Task: estimate the GFN1-xTB (tight binding) result for NbMo3S3Se5 in P3m1 (at 1 GPa) (remark: doubtful: it relaxed to a cell whose proportions differ from the given one's by over 8%).
Answer: volume 18.2 Å³/atom

Task: estimate the TASK result for monoclinic SrAg2GeS3Se in P21.
Answer: calculated smallest direct gap 1.465 eV

Task: estimate the r²SCAN result for tetragonal Ta4VC4 in I4/m.
Answer: volume 11.8 Å³/atom

Q: What does r²SCAN give for tetragonal YSc2SnC in P4/mmm?
A: The elastic constant C33 is 212.4 GPa, the elastic constant C44 is 66.80 GPa, the Poisson's ratio (Hill average) is 0.186, the longitudinal speed of sound in a polycrystal is 6.327 km/s, the transverse speed of sound in a polycrystal is 3.929 km/s and the elastic Debye temperature is 473.8 K.

Q: What does r²SCAN give for tetragonal Hf3Mn2Ag in P4/mmm (pressure: 15 GPa) (remark: doubtful: two programs disagree under PBEsol)?
A: The extinction coefficient at 589 nm is 2.770, the refractive index at 193 nm is 1.801 and the extinction coefficient at 193 nm is 2.407.

Task: estimate the HSE result for rhombohedral Cd2BiSbO6 in R-3.
Answer: calculated smallest direct gap 3.094 eV and median energy of the optical transitions 7.774 eV

Task: estimate the LDA result for monoclinic Sr2SnF8 in C2/m (remark: doubtful: it includes the strain energy of another functional's geometry).
Answer: energy of formation -3.50 eV/atom

Task: estimate the GGA-PBE result for hexagonal LuNi2Al3 in P6/mmm.
Answer: lattice constant a 8.921 Å and lattice constant c 4.052 Å
In experiments on it, a = 9, c = 4.032 Å (HoNi2.6Ga2.4 type).